{"compound": "2×1-reconstructed (100) face of silicon with one hydrogen atom chemisorbed on every dimer atom", "system": "band of the scissor of CH2 bonded to C and N (mixed with the antisymmetric deformation of CH3 bonded to C; one mode per cell) at the reacting site after the step Si-H* + Hf(NEtMe)4 → Si-NEtMe* + HfH(NEtMe)3, lateral cell size 1.2 nm²", "method": "PBEsol", "remark": "not checked against measurements; the product may have lower forms; rough, from few k-points", "IR intensity per cell summed over both in-plane directions [km/mol]": 23}
{"compound": "NH2/NH-terminated β-Si3N4(0001) (6.0 NH2 nm⁻², 6.0 NH nm⁻²)", "system": "band of the antisymmetric deformation of SiH3 bonded to N (2 modes per cell) at the reacting site after the step N-H* + SiH3(NiPr2) → N-SiH3* + HNiPr2, lateral cell size 1.5 nm²", "method": "PBEsol", "remark": "not checked against measurements; the product may have lower forms; rough, from few k-points", "IR intensity per cell summed over both in-plane directions [km/mol]": 85}
{"compound": "hydroxylated α-Al2O3(0001) surface with 15.3 bridging OH groups per nm²", "system": "band of the bend of OH bonded to two Al (mixed with the bend of OH bonded to two Al and Mo; the 2nd highest in wavenumber of 4 such; 5 modes per cell) at the reacting site after the step O-H* + O-MoF5* → (O)2MoF4* + HF (earlier: MoF6 binds at O-H and loses F as HF), lateral cell size 1.4 nm²", "method": "rev-vdW-DF2", "remark": "not checked against measurements; the product may have lower forms", "IR intensity per cell with the field normal to the surface [km/mol]": 28}
{"compound": "a-SiO2 with 4.1 surface OH sites per nm²", "system": "band of the bend of CH bonded to two C (mixed with the C-C stretch of CH bonded to two C; the 2nd highest in wavenumber of 6 such; one mode per cell) at the reacting site after the step O-H* + SiPh(OMe)3 → O-SiPh(OMe)2* + MeOH, lateral cell size 1.5 nm²", "method": "PBEsol", "remark": "not checked against measurements; one small patch, and a learned potential made the glass; the product may have lower forms", "IR intensity per cell with the field normal to the surface [km/mol]": 0.3}
{"compound": "adsorbate-free Ru(0001)", "system": "band of the scissor of CH2 bonded to C and S (one mode per cell) at the reacting site after the step EtSH → SEt* + H* (EtSH dissociates at a bond to H), lateral cell size 1.0 nm²", "method": "r2SCAN+rVV10", "remark": "not checked against measurements; the product may have lower forms", "IR intensity per cell with the field normal to the surface [km/mol]": 0.8}
{"compound": "hydroxylated monoclinic HfO2(-111) slab carrying 2.3 bridging and 2.3 terminal OH groups per square nanometer", "system": "band of the bend of OH bonded to two Hf (the 3rd highest in wavenumber of 5 such; one mode per cell) at the reacting site after the step (O)2HfCl2* + H2O → (O)2HfCl(OH)* + HCl (earlier: HfCl4 binds at O-H and loses Cl as HCl, then the grafted group loses Cl as HCl to another O-H), lateral cell size 1.3 nm²", "method": "r2SCAN+rVV10", "remark": "not checked against measurements; the product may have lower forms", "IR intensity per cell with the field normal to the surface [km/mol]": 0.3}
{"compound": "H-covered Ge(001)-2×1, with its top layer of Si", "system": "band of the antisymmetric stretch of H bonded to two Si (one mode per cell) at the reacting site after the step H* + H* → H2(g) (with both atoms from the first of two neighbouring top atoms that aren't dimerised (SiH-H and SiH-H); each site atom also has an outer H), lateral cell size 2.6 nm²", "method": "PBEsol", "remark": "not checked against measurements; the product may have lower forms", "IR intensity per cell with the field normal to the surface [km/mol]": 2.5}
{"compound": "(NH2 + H)/AlN(10-10) at full coverage (one NH2 atop each surface Al, one H atop each surface N)", "system": "band of the antisymmetric deformation of CH3 bonded to Si (6 modes per cell) at the reacting site after the step N-H* + SiMe3(NMe2) → N-SiMe3* + HNMe2, lateral cell size 0.9 nm²", "method": "rev-vdW-DF2", "remark": "not checked against measurements; the product may have lower forms", "IR intensity per cell with the field normal to the surface [km/mol]": 9.9}